Simulation summary

Calculations on an O atom (bonded to 3 In; to 3 In and 1 Zn without the defect; 3.80 Å from the defect) at an O vacancy holding one H (charge -1; as H on metal; the missing O was bonded to 1 In and 2 Zn; nearest metals Zn at 1.2 Å, In at 1.9 Å, Zn at 2.1 Å, Ga at 3.1 Å and Zn at 3.7 Å) in a-InGaZnO$_{4}$ (low density, 5.53 g/cc) with HSE06 on r2SCAN geometries (remark: such values missed their lab check; a learned potential made the glass; metals trap two of the electrons, and in HSE06 such forms are almost never as stable as charge +1; includes a lasting rearrangement of the glass) yield a ¹⁷O quadrupolar coupling constant C_Q of 5.63 MHz.